First-principles data

a-(La2O3)0.709(HfO2)0.291; r2SCAN+rVV10 (remark: a learned potential made the glass); density: 6.831 g/cm³; Young's modulus E: 88.1 GPa; average cation coordination: 6.50; mean bond length ⟨d⟩: 2.408 Å; formation energy per atom: -3.71 eV per atom
amorphous Co55Fe25Ti10B10 alloy (at.%); r2SCAN meta-GGA (remark: a learned potential made the glass); density: 7.786 g/cm³; mean bond length ⟨d⟩: 2.514 Å; formation energy per atom: -0.0213 eV per atom
a-C43H41Si16 (mass density 1.973 g cm⁻³); r2SCAN+rVV10 (remark: a learned potential made the glass); Young's modulus E: 106 GPa; mean bond length ⟨d⟩: 1.775 Å; formation energy per atom: 0.0897 eV per atom; P: 3.1 GPa
a-(SiO2)0.667(Al2O3)0.207(B2O3)0.127; r2SCAN+rVV10 (remark: a learned potential made the glass); density: 2.299 g/cm³; Young's modulus E: 64.1 GPa; average cation coordination: 3.89; mean bond length ⟨d⟩: 1.633 Å; formation energy per atom: -2.92 eV per atom